r²SCAN+rVV10 predicts that the reaction [C3H7O]* + HfCp(NMe2)3 → NMe2* + [C3H7O]Hf(C5H5)(NMe2)2 (HfCp(NMe2)3 = (cyclopentadienyl)tris(dimethylamido)hafnium) at a full inhibitor layer of isopropanol (bound by iPrOH → C3H7O* + ½ H2; 4.0 per nm²), less one molecule per cell, on clean (110) surface of tungsten (1.48 nm² cell) (remark: not checked against measurements; the top may be a constrained point on the way into the layer) has a ΔE‡ relative to the separated reactants of 0.21 eV.

RPBE gives the jump of one host Al atom into a neighboring Al vacancy in Cu2Al3 (P-3m1) (2.8 Å jump with fractional vector 0.33, 0.67, 0.3, from the 2d Al site to an equivalent one) (remark: not checked against measurements) a migration barrier of 0.42 eV.

harmonic transition-state theory on RPBE//rev-vdW-DF2 predicts that the reaction CH3CH(CH3)CH3* → CH3C(CH3)CH3* + H* on Ru/Si-terminated CsCl-type RuSi(110) has a log10 of the reverse reaction rate per site in s⁻¹ at unit coverages and 300 °C of 6.5 and a log10 of the reactive sticking coefficient at 300 °C of -19.3.

r²SCAN+rVV10 gives La-doped wurtzite AlN with La on 8.33% of cation sites ((0001) film at -3% biaxial strain, one quasi-random Al44La4N48 cell) a density ρ of 3.923 g/cm^3, an effective polar phonon frequency normal to the c axis of 624 cm⁻¹ and an effective frequency of polar phonons polarised along c of 563 cm⁻¹.

DD-PBE0 on HSE06 geometries predicts that interstitial Os in diamond cubic Si (Fd-3m) (charge +1, spin 1/2, about D2d symmetry, nucleus: Si with 4 Si at 2.35 to 2.36 Å, 4.5 Å from the atom with the most spin, mean of 8 alike) (remark: sensitive to the k-mesh) has a spin-up minus spin-down electron count in the atom's Voronoi cell of 0.004 electrons.

HISS predicts that oxygen vacancy near the Al2O3/Al0.25Ga0.75N(0001) interface (1.1 Å into the amorphous Al2O3 from interface 2, the N face, (000-1), of Al0.25Ga0.75N against Al2O3, total charge +1, reaction: H in the O vacancy → the vacancy + H on a nearby anion) (remark: one path at one site in one model; not checked against measurements) has a forward reaction barrier of 2.41 eV.

scalar-relativistic LDA predicts that the Ge + Nb system (two neutral atoms in free space) (lowest electronic state found, relative to the separate atoms) (remark: not checked against measurements) has an interaction energy at a separation of 0.7 Å of 609.8 eV, an interaction energy at a separation of 0.8 Å of 364.8 eV, an interaction energy at a separation of 0.9 Å of 228.7 eV, an interaction energy at a separation of 1 Å of 146.4 eV, an interaction energy at a separation of 1.1 Å of 94.09 eV and an interaction energy at a separation of 1.2 Å of 60.02 eV.

HSE06-D3(BJ)//r²SCAN+rVV10 predicts that the reaction ethanedithiol → C2H5S2* + H* (by S-H scission, opening one of the surface's Si-N bonds; ethanedithiol = 1,2-ethanedithiol) on amorphous Si3N4 surface with 4.3 NH2 nm⁻² and 4.3 NH nm⁻² (1.16 nm² cell) (remark: not checked against measurements; its edge-sharing tetrahedra may be unusually reactive; one patch of a glass that a learned potential made; the slab has a lower form) has an energy of the adsorbed products relative to the separated reactants of -0.83 eV.

transition-state theory on rev-vdW-DF2//r²SCAN+rVV10 gives the reaction O-H* + SiH2I2 → O-SiHI2* + H2 (first ligand exchange) on α-cristobalite SiO2(101) with a single-silanol surface concentration of 4.9 × 10¹⁴ cm⁻² (1.63 nm² cell) (remark: r2SCAN+rVV10 missed its lab check on barriers) a log10 of the pseudo-first-order rate constant (s⁻¹) for reaction of a free site with the gas at 1 Torr and 100 °C of -12.2, a log10 of the pseudo-first-order rate constant (s⁻¹) for reaction of a free site with the gas at 1 Torr and 200 °C of -9.7, a log10 of the pseudo-first-order rate constant (s⁻¹) for reaction of a free site with the gas at 1 Torr and 300 °C of -8.0, a log10 of the pseudo-first-order rate constant (s⁻¹) for reaction of a free site with the gas at 1 Torr and 400 °C of -6.8, a log10(k/s⁻¹) from the adsorbed state at 100 °C of -6.2 and a log10(k/s⁻¹) from the adsorbed state at 200 °C of -2.4.

transition-state theory on optB88-vdW//r²SCAN+rVV10 gives the reaction [C4H9O3P]H* + Ru(EtCp)(dmpd) → [C4H9O3P]Ru(EtCp)* + Hdmpd (Ru(EtCp)(dmpd) = (2,4-dimethylpentadienyl)(ethylcyclopentadienyl)ruthenium) at a full inhibitor layer of butylphosphonic acid (bound by BuPO3H2 → PC4H10O3* + ½ H2; 5.6 per nm²), less one molecule per cell, on pristine TiN(100) (1.78 nm² cell, gas at 10 Pa) (remark: not checked against measurements; from a constrained structure, not a true saddle; with estimated vibrations) an activation energy for reaction out of the adsorbed state from the Arrhenius equation at 250 °C of 4.35 eV, a lg(k/s⁻¹) for the reaction starting from the adsorbed state, 250 °C of -28.4 and a base-10 logarithm of the reactive sticking coefficient, 250 °C of -39.4.

RPBE gives P substituting for Co at the coincidence interface of Si-terminated CoSi2(111) with N-terminated WC-type TaN(0001) (one solute atom per 0.86 nm², matched at 7:12 surface cells, rotated by 10.9°, TaN strained by -2.2% and -2.2%) (remark: the same calculation in r2SCAN missed its lab check; an idealized interface, with no sites tried inside the TaN; a lower structure may exist; the clean interface may be only metastable; the conductor would break within itself first; the fracture surfaces are metastable) a Rice-Wang change in work of separation per solute atom, solute on the CoSi2 fracture surface (negative if embrittling) of -0.94 eV.

ωB97M-V//ωB97X-D3(BJ) gives the gas-phase ion-pair formation e⁻ + nPr → C2H4⁺ + CH3⁻ + e⁻ (parent molecule: propyl radical) (remark: not checked against measurements) a thermochemical threshold at 0 K of 11.20 eV.

ωB97M-V//ωB97X-D3(BJ) predicts that electron-impact ion-pair formation from gas-phase SnHI3 giving SnI3⁺ and H⁻ (remark: not checked against measurements) has a thermochemical threshold at 0 K of 9.67 eV.

r²SCAN+rVV10 predicts that the reaction Zn-O + H2O → Zn-OH + H-O of one molecule with one Zn-O bond in Zn2SiO4 (amorphous) (at one 2.07 Å bond picked as typical, with the attacked Zn bonded to 5 O, and the leaving O to 1 Si and 3 Zn at angles of 96°, 117° and 121° to the bond, in the product) (remark: a learned potential made the glass; other bonds change too) has a Zn–O distance for the scissile bond (attacked to departing atom) of 3.83 Å, a r(Zn_attacked–O_molecule) of 2.04 Å, a d(O_molecule–H_transferred) of 3.01 Å and a leaving O–transferred H separation of 1.00 Å.

PBE0-D3(BJ)//ωB97X-D3(BJ) gives the gas-phase dissociative ionization e⁻ + VO(OMe)2 → VO(OMe)⁺ + OCH3 + 2 e⁻ (remark: not checked against measurements) a thermochemical threshold at 0 K of 11.83 eV.

rev-vdW-DF2 predicts that PF* dissociation to F* and P* on the Al/Ni-terminated NiAl(110) surface (remark: this method missed its lab check; the saddle is mainly another motion than the bond's breaking) has an Ea from the adsorbed reactant of 0.53 eV.

scalar-relativistic LDA predicts that the Te + Tl system (two neutral atoms in free space) (lowest electronic state found, relative to the separate atoms) (remark: not checked against measurements) has an interaction energy at a separation of 0.4 Å of 8983.9 eV, an interaction energy at a separation of 0.45 Å of 6300.7 eV, an interaction energy at a separation of 0.5 Å of 4577.1 eV, an interaction energy at a separation of 0.6 Å of 2574.8 eV, an interaction energy at a separation of 0.7 Å of 1495.0 eV and an interaction energy at a separation of 0.8 Å of 903.5 eV.

HSE06 on r²SCAN geometries gives an O atom (bonded to 1 In and 3 Zn at 1.92 to 2.19 Å) in amorphous In-Ga-Zn oxide (In:Ga:Zn = 1:1:4) (defect-free, quenched sample 4) (remark: such values missed their lab check; a learned potential made the glass) a ¹⁷O quadrupole coupling constant (C_Q) of -2.29 MHz.

r²SCAN ΔSCF on r²SCAN+rVV10 geometries predicts that a Sn atom (bonded to 3 N and C) of gaseous tris(dimethylamido)(methyl)tin (SnMe(NMe2)3) (isolated molecule) has a core-level Sn 3d5/2 binding-energy shift (relative to Sn bonded to 4 C in gaseous SnMe4) of 0.20 eV, an initial-state part of the Sn 3d5/2 shift (relative to Sn bonded to 4 C in gaseous SnMe4) of 0.37 eV and a final-state (screening) part of the Sn 3d5/2 shift (relative to Sn bonded to 4 C in gaseous SnMe4) of -0.17 eV.

r²SCAN-D4//PBE0-D3(BJ) gives the gas-phase reaction TiCl(NMe2)3 → TiCl(NMe2)2 + NMe2 (remark: not checked against measurements) a BDE at 298 K of 329.0 kJ/mol.

r²SCAN + transition-state theory gives H interstitial in amorphous In-Ga-O (In:Ga = 3:1) (180-atom sample no. 2) (remark: a learned potential made the glass; not checked against measurements) a H/D isotope effect on diffusivity (DH/DD) at 100 °C of 3.9, a H/D isotope effect on diffusivity (DH/DD) at 200 °C of 2.7, a H/D isotope effect on diffusivity (DH/DD) at 300 °C of 2.1 and a H/D isotope effect on diffusivity (DH/DD) at 400 °C of 1.9.

r²SCAN+rVV10//rev-vdW-DF2 predicts that the dissociation of SiHBr* into SiH* and Br* on the Si-terminated TiSi(210) surface (lattice parameters b < c < a) (remark: not checked against measurements) has a surface reaction energy ΔE, each adsorbate in its own cell of 0.04 eV.

HSE06 on r²SCAN+rVV10 geometries predicts that substitutional Si on the Al site at the 180° domain wall lying in the (10-10) plane of wurtzite AlN (the zigzag inversion boundary IDB*, at -2% biaxial strain across the polar axis, charge +1, one defect per 92 Å² of wall, wall moving held flat) (remark: not checked against measurements) has a domain-wall motion barrier without the defect, for the same wall area of 3.769 eV.

r²SCAN+rVV10 gives a slab model of the monoclinic Hf0.5Zr0.5O2 (-101) surface (P21/c, free-standing, 8 cation layers) (Hf and Zr in alternate planes, with 3 HCl taken up on each face per 35 Å² cell) (remark: not checked against measurements; sensitive to the arrangement of H) a magnitude of the vacuum potential step across the slab of 0.01 eV and an IP − IP_bare (each from the bulk valence band edge and averaged over both faces) of 1.74 eV.